compound, symmetry, case, theory, remark, result
MoTlOCl4, "C2, no. 5", (100) plane strained biaxially by -1.5%, r²SCAN, -, largest single-site spin moment (m_max) 0.469 μB
PdAu3Zn4, "P4/mmm, no. 123", -, PET-OMAD-S (machine-learned potential), -, ΔHf -0.32 eV/atom
MgAg2SiSe4, "I-42m, no. 121", -, PBEsol, -, highest zone-center phonon frequency of the computed cell 403.1 cm^-1; GH 14.74 GPa; E_VRH 40.70 GPa; stiffness matrix element C11 69.16 GPa; stiffness matrix element C12 51.24 GPa; stiffness matrix element C13 49.72 GPa
BaMgAsBr, "P4/nmm, no. 129", -, PET-MAD-S 1.6 (machine-learned potential), -, stiffness matrix element C44 13.64 GPa; isotropic Poisson ratio (VRH) 0.273; longitudinal sound speed in the polycrystalline material 3.547 km s⁻¹; transverse elastic wave velocity in the polycrystal 1.983 km s⁻¹; ΘD (elastic) 212.3 K
BaLaZn2Si2, P-3m1, +1% biaxial strain in the (0001) plane, SevenNet-l3i5 (machine-learned potential), -, frequency of the lowest Γ-point optical mode (negative values denote imaginary frequencies) 55.45 cm^-1
ordered Ge0.25Si0.75, "P-4m2, no. 115", "+1.5% biaxial strain in (001), no Poisson relaxation", sX-LDA, -, theoretical band gap 0.67 eV
Li3Ti3Ir3SnSi2, Imm2, -, PBEsol, doubtful, static relative permittivity 30.8
AuNiAgIn, "F222, no. 22", -, HSE06, -, density of states within about 0.4 eV of the Fermi energy 0.335 states/eV per atom; highest zone-center phonon frequency of the computed cell 186.0 cm^-1; formation energy referenced to the I-4m2 phases of AuAg2In and AuNi2In 56.79 meV atom⁻¹